Computed values

monoclinic Ti3CsO6 (C2/m), double counting: following, kelvin: 600 by r²SCAN+DMFT at 600 K, paramagnetic -> paramagnet's largest lasting local moment along one axis by DMFT 0.92 μB, largest instantaneous local moment along one axis by DMFT 1.38 μB